DFT results

crystal; space group; functional; result
C4H6CdClN3O3S; P-1, No. 2; r²SCAN+rVV10; "average Bader charge of Cd 1.34 e; average Bader charge of C 0.60 e; average Bader charge of O -1.41 e; average Bader charge of N -0.99 e; average Bader charge of H 0.13 e; average Bader charge of S 3.38 e"
Mg3HfNi8; R3m; r²SCAN; "average Bader charge of Mg 1.58 e; average Bader charge of Hf 1.50 e; average Bader charge of Ni -0.78 e"
HfZrPt6; P63/mmc; r²SCAN; "average Bader charge of Hf 2.02 e; average Bader charge of Zr 1.96 e; average Bader charge of Pt -0.66 e"
BaCu6Al12; R-3m; r²SCAN; "average Bader charge of Ba 1.33 e; average Bader charge of Cu -2.75 e; average Bader charge of Al 1.26 e"
Ca3La2Sn4; P21/c, No. 14; r²SCAN; "average Bader charge of Ca 1.34 e; average Bader charge of La 1.43 e; average Bader charge of Sn -1.72 e"
Heusler Cu2TiIn; Fm-3m, No. 225; r²SCAN; "average Bader charge of Cu -0.65 e; average Bader charge of Ti 1.31 e; average Bader charge of In -0.01 e"
Al10Si2O19; Pm, No. 6; r²SCAN; "average Bader charge of Al 2.58 e; average Bader charge of Si 3.33 e; average Bader charge of O -1.71 e"
Y3IrPt2In3; P-62m, No. 189; r²SCAN; "average Bader charge of Y 1.74 e; average Bader charge of Ir -1.72 e; average Bader charge of Pt -1.91 e; average Bader charge of In 0.11 e"
La8Ir3Te4S; R-3m; r²SCAN+rVV10; "average Bader charge of La 1.55 e; average Bader charge of Ir -1.95 e; average Bader charge of Te -1.27 e; average Bader charge of S -1.43 e"
Ba3Th2HfAs6; C2/m, No. 12; r²SCAN+rVV10; "average Bader charge of Ba 1.30 e; average Bader charge of Th 2.01 e; average Bader charge of Hf 1.90 e; average Bader charge of As -1.64 e"
MgPdCuZn; F-43m, No. 216; r²SCAN; "average Bader charge of Mg 1.59 e; average Bader charge of Pd -1.21 e; average Bader charge of Cu -0.49 e; average Bader charge of Zn 0.11 e"
V2Pd5Au; Pbam, No. 55; r²SCAN; "average Bader charge of V 1.26 e; average Bader charge of Pd -0.39 e; average Bader charge of Au -0.56 e"
Ca6Ga5; Immm; r²SCAN; "average Bader charge of Ca 1.29 e; average Bader charge of Ga -1.55 e"
RbK2Au3P2; R-3m, No. 166; r²SCAN+rVV10; "average Bader charge of Rb 0.79 e; average Bader charge of K 0.78 e; average Bader charge of Au -0.36 e; average Bader charge of P -0.64 e"
antiperovskite Li3HTe; -; r²SCAN; "average Bader charge of Li 0.88 e; average Bader charge of H -0.91 e; average Bader charge of Te -1.74 e"
BaPtF6; R-3m; r²SCAN; "average Bader charge of Ba 1.79 e; average Bader charge of Pt 2.03 e; average Bader charge of F -0.64 e"
Cs2Se2; Pbam, No. 55; r²SCAN+rVV10; "average Bader charge of Cs 0.76 e; average Bader charge of Se -0.76 e"
RbTlS; P3m1, No. 156; r²SCAN+rVV10; "average Bader charge of Rb 0.76 e; average Bader charge of Tl 0.34 e; average Bader charge of S -1.10 e"
ZrAgIn; P-6m2; r²SCAN; "average Bader charge of Zr 1.24 e; average Bader charge of Ag -0.81 e; average Bader charge of In -0.44 e"
Y6Mg23Ru; Fm-3m; r²SCAN; "average Bader charge of Y 1.37 e; average Bader charge of Mg -0.23 e; average Bader charge of Ru -2.86 e"
BaRh2Zn5; Immm, No. 71; r²SCAN; "average Bader charge of Ba 1.28 e; average Bader charge of Rh -1.01 e; average Bader charge of Zn 0.15 e"
Ti2Nb2GaC3; P63/mmc, No. 194; r²SCAN; "average Bader charge of Ti 1.51 e; average Bader charge of Nb 1.82 e; average Bader charge of Ga -0.95 e; average Bader charge of C -1.91 e"
YPd2Al2; P4/nmm, No. 129; r²SCAN; "average Bader charge of Y 1.77 e; average Bader charge of Pd -2.39 e; average Bader charge of Al 1.51 e"
Rh2AuBi2; P4/mbm, No. 127; r²SCAN; "average Bader charge of Rh -0.37 e; average Bader charge of Au -0.37 e; average Bader charge of Bi 0.56 e"